Computed values

At the r2SCAN level, BaCa2Ti2H14 [I4/mmm] shows a volume of 9.7 Å³/atom.